Experimentally, unstrained CdSe (sphalerite, F-43m) has a band gap of 1.7 eV (300 K, direct).
Task: estimate the mTASK result for zinc-blende CdSe (space group F-43m) (+3% biaxial strain in the (111) plane).
Answer: theoretical smallest valence-to-conduction band gap at the same k-point 1.947 eV

Task: estimate the PBEsol+D3 result for Br₂OS (space group P2₁/m) (remark: doubtful: it relaxed to a cell whose proportions differ from the given one's by over 8%).
Answer: formation energy per atom -0.68 eV per atom